Simulation summary

DFT (PBEsol) gives RuPtPdSi3 in P4mm a volume of 13.5 Å³ per atom. GAM gives YMnPdGe2 in I-4m2 a density of states N(E) averaged over approximately EF ± 0.2 eV of 0.491 states/eV per atom, a DOS spin polarization near EF of -31.43 % and a maximum local spin moment of 3.859 μ_B. HSE06 hybrid DFT predicts that ScCuSe2 in R-3m has a volume of 25.3 Å³ per atom. DFT (PBEsol) gives CuTa2O6 in P42/mnm (-4.5% uniaxial strain along [110], other dimensions held) a net spin moment of 0.11 Bohr magnetons per atom.